[DFT (PBE)] rutile (titanium dioxide), (100) slab, 7.0 Å slab: electron affinity χ = 5.68 eV [measured: TiO2 (rutile, P42/mnm): electron affinity 3.9 eV (approximate)]
[WC] Cd3SeTe2 (100) surface (space group #44), 9.0 Å slab: electron affinity χ = 3.86 eV
[hybrid DFT (HSE06)] germanium carbide (space group #194), 2D slab, layer count 1: electron affinity χ = 2.39 eV
[DFT-LDA] Zn2Li3SbO6 (010) surface (space group #12), 4.5 Å slab: electron affinity χ = 3.52 eV
[DFT (r2SCAN)] wurtzite InP (space group P63mc), (11-20) surface, 6.3 Å film: electron affinity χ = 4.13 eV [measured: InP (zinc blende, F-43m): electron affinity 4.38 eV (300 K)]
[DFT (PBEsol)] ordered AlP0.2As0.8 (100) surface (space group #44), 4.0 Å slab: electron affinity χ = 3.78 eV
[DFT (PBE)] scheelite-type silver perrhenate (001) surface, 8.7 Å slab: electron affinity χ = 5.25 eV
[DFT (PBEsol)] Ga2NP (11-20) surface (space group #156), 7.0 Å slab: electron affinity χ = 4.24 eV